Simulation summary

We ran r2SCAN + T-matrix and Boltzmann transport on Mn<sub>i</sub> in 3C-silicon carbide in F-43m (charge +1, no free-carrier scattering, 1e20 defects/cm³) (remark: this method missed its lab check on dopants that give free carriers; the defect's scattering is probably a little low; may not be converged in the phonon mesh) and found that its suppression of the phonon thermal conductivity at 300 K is 49 % and its increase in inverse thermal conductivity at 300 K is 1.9 m K/kW.